r2SCAN + Boltzmann transport with a constant mean free path gives CoHf2P (P21/m) (structure optimized with r2SCAN, axes chosen so that c > a > b) (remark: this method missed its lab check; the bands' parts of the mean Hall coefficient nearly cancel, so unequal scattering could change even its sign) an orientationally averaged weak-field ordinary Hall coefficient at 295 K of 0.417 ×10⁻¹⁰ m³/C.
r2SCAN+rVV10 gives Y-substituted Pbca Hf0.5Zr0.5O2 (antipolar orthorhombic), Y/(all cations) = 6.25%, compensating O vacancy site fraction = 1.56% (epitaxial constraint: polar phase (111), biaxial strain +1%, orientation of lowest energy for this phase, 1 SQS, Hf15Zr15Y2O63) a mean Y charge state from Bader partitioning, positive for electron loss of 2.24 e, a mean Hf charge state from Bader partitioning, positive for electron loss of 2.73 e, a mean Zr charge state from Bader partitioning, positive for electron loss of 2.69 e and a mean O charge state from Bader partitioning, positive for electron loss of -1.36 e.
ωB97X-D3(BJ) gives the formation of Al(CH3)2 and HCl from Al(CH3)2Cl and a free H atom via gas-phase abstraction an entropy change from separated reactants to the transition state on the doublet potential energy surface at 298 K and 1 bar of -90.3 J/(mol K) and a zero-point vibrational energy contribution to the enthalpy of activation from separated reactants along the doublet path of 12.3 kJ mol⁻¹.
r2SCAN+rVV10 gives COS adsorbed on Ru(0001), with a quarter layer of O in hcp hollows (2×2) (coverage 0.99 per nm², reacted: split into CO (on Ru) and S (on Ru), 1 S-C bond opened) (remark: not checked against measurements; other products may be lower) a reaction energy for chemisorption from the gas, with reaction at the surface (negative = exothermic) of -3.81 eV.
rev-vdW-DF2 predicts that the clean AlN(10-10) surface with an adsorbed Mn_4 cluster (before reaction with the surface) (remark: the same calculation in r2SCAN+rVV10 missed its lab check; its magnetic state differs between methods; the flat form isn't level) has an energy of the heaped or upright form less the flat-lying form of 0.59 eV.
rev-vdW-DF2 gives c-C5H5(a) → c-[CCHCHCHCH](a) + H(a) on Rh(111) a length of the breaking C-H bond in the transition state of 1.71 angstrom, a magnitude of the imaginary vibrational wavenumber at the saddle point, slab kept rigid of 803 cm^-1, a q_Bader(ads) at the TS of -0.22 e and an E_ZPE(TS) − E_ZPE(IS) of -0.18 eV.
scalar-relativistic r2SCAN predicts that an isolated neutral C–Ga atom pair (lowest electronic state found, unrestricted calculation) has an excess of α over β electrons at an interatomic distance of 1.5 Å of 3 and an excess of α over β electrons at an interatomic distance of 1.6 Å of 3.
ωB97M-V//ωB97X-D3(BJ) predicts that the gas-phase dissociation MoO2(NEtMe)⁻ → MoO2 + NEtMe⁻ (remark: not checked against measurements) has a dissociation energy at 0 K of 4.89 eV.
PBEsol ΔSCF on r2SCAN geometries predicts that an O atom (bonded to 3 Hf at 2.06 to 2.22 Å; 3.0 Å from the defect's centre; 3.2 Å into the monoclinic HfO2(001) from the electrode's outer plane) at interstitial O (2.1 Å into the monoclinic HfO2(001) from the electrode's outer plane) in a stack of monoclinic-phase HfO2(001) capacitor with Ti3AlC(001) electrodes (remark: atoms' shifts narrowly missed their lab check; one small model of the interface; includes a wider rearrangement of the stack; the stack's own moments are left out) has a XPS binding-energy shift of O 1s from the same atom's defect-free value of -0.19 eV, an initial-state O 1s binding energy shift relative to the same atom in the defect-free structure of -0.23 eV and a final-state relaxation contribution to the O 1s BE shift vs. the same atom with no defect of 0.04 eV.
r2SCAN meta-GGA gives a freestanding NW (wire axis ∥ [100], D = 0.84 nm) of Ir (Fm-3m) (periodic cell containing 15 atoms) (remark: the relaxation wasn't fully converged; magnetic here, unlike the bulk, perhaps spuriously; functionals differ widely on its moments; a lower magnetic state may have been missed) a largest atomic moment, m_max of 0.86 μ_B, a minimum local magnetic moment (negative if antiparallel to the largest) of -0.60 μ_B and a signed sum of atomic magnetic moments in the 15-atom cell of 3.80 μ_B.
LDA + Kubo-Greenwood on PBEsol geometries predicts that randomly placed Al atoms on Ta sites in TaC (Fm-3m) (5.8 per 100 lattice sites, or 12% of the Ta sites, atoms at rest, averaged over directions) (remark: not checked against measurements) has an electrical resistivity in the T → 0 limit of 25.8 μΩ cm and a concentration-normalised residual resistivity of the defects of 4.5 μΩ cm per % of sites.
optB86b-vdW on r2SCAN geometries gives interstitial Co in Ta4N5 (I4/m) (remark: not checked against measurements) an E_sol(Co) vs. bulk Co of 2.09 eV.